First-principles data

crystal & symmetry & case & functional & remark & result & measured \\
\hline
ZrS$_2$ & - & 2D sheet, uniaxial strain ε$_{yy}$ = +2.4%, y in-plane and ⊥ shortest lattice vector & HSE06@PBE & - & computed E$_{gap}$ 2.12 eV & - \\
tetragonal GaLaSrO$_4$ & I4mm & [110] axis strained uniaxially by +2% & PBEsol & - & total (electronic + ionic) dielectric constant 34.7 & unstrained GaLaSrO4 (I4/mmm): static permittivity 22 \\
Y2O3 & P-421c & +0.8% biaxial strain in the (110) plane & r2SCAN & doubtful & m$_h$* (harmonic average over directions) 3.345 m₀ & - \\
monoclinic Hf$_2$SnZrSi$_2$O$_{12}$ & C2 & - & LDA & - & CBM effective mass 0.89 m₀ & - \\
tetragonal Nb$_2$InCsO$_7$ & P4/mmm & - & PBE & doubtful: the gap is so narrow that the bands may be crossed or inverted & computed E$_{gap}$ 0.05 eV & - \\
rhombohedral ScCl$_3$ & R-3 & biaxial ε$_∥$ = +4.5%, (0001) plane & r2SCAN+rVV10 & - & computed E$_{gap}$ 4.03 eV & - \\
tetragonal Pb$_2$GeSn & P-4m2 & - & MACE-MPA-0 (machine-learned potential) & - & Voigt–Reuss–Hill shear modulus 7.81 GPa; isotropic Young's modulus in the Voigt–Reuss–Hill (VRH) scheme 21.51 GPa; elastic tensor component C$_{11}$ 40.49 GPa; elastic tensor component C$_{12}$ 20.17 GPa; elastic tensor component C$_{13}$ 25.41 GPa; elastic tensor component C$_{33}$ 37.66 GPa & - \\
hexagonal TaVC$_2$ & P-6 & - & MACE-MPA-0 (machine-learned potential) & - & elastic tensor component C$_{44}$ 72.57 GPa; Poisson's ratio (Voigt–Reuss–Hill average) 0.409 & - \\